DFT results

## trigonal KFeAlH6 (No. 149), temperature: 450, phases: crystal
r2SCAN results
DFT-MD volume of the crystalline solid at 450 K: 10.56 A^3/atom